First-principles data

- cubic AlFe2W (Fm-3m, no. 225): DFT-HSE06 (remark: not the ground state) largest atomic spin magnetic moment 0.962 Bohr magnetons
- monoclinic Ge6TeSe5 (Cm, no. 8), uniaxially strained by +1.2% along [001]: mBJ calculated min. direct gap 0.389 eV
- monoclinic TiNaKO3 (C2/c, no. 15): DFT-PBEsol (remark: doubtful) mh* (harmonic average over directions) 2.362 mₑ
- tetragonal Al2GaInN4 (P-42m, no. 111): PBE0@PBE calculated min. direct gap 3.759 eV
- tetragonal SnHfSe4 (P4/mmm, no. 123), under an applied pressure of 4 GPa: SCAN average DOS within approximately ±0.2 eV of the Fermi level 0.503 states/eV per atom
- orthorhombic TaLaO4 (Cmc21, no. 36), (001) in-plane biaxial strain of +2.4%: WC strain energy 10.95 meV per atom, direction-averaged in-plane stress σip (positive for tension) 5.389 GPa
- cotunnite-type BaI2, (001) in-plane biaxial strain of +1.5%: MACE-MPA-0 (machine-learned potential) (remark: without LO-TO splitting) top zone-centre optical mode 103 cm^-1
- YTiSO6 (P312): DFT-PBE ρ_calc 4.269 g/cc, average nearest-neighbor distance ⟨dNN⟩ 1.854 Å, unit cell dimension a 4.974 Å, c 4.808 Å, ⟨d⟩ from the Y site to its 6 NNs 2.310 Å
- h-MnInO3 (P63cm, no. 185): DFT-r2SCAN net spin moment 0.0 Bohr magnetons per atom
- trigonal MoWSe2Te2 (P3m1, no. 156): PBE+D3(BJ) calculated min. direct gap 1.192 eV
- B2 InPd: PW91 average DOS within approximately ±0.2 eV of the Fermi level 0.389 states/eV per atom, mean Fermi speed 9.386 10⁵ m/s
- rhombohedral AlGaPSb (R3m, no. 160), (0001) in-plane biaxial strain of -1.5%: DFT-PBEsol V/N 24 Å³/atom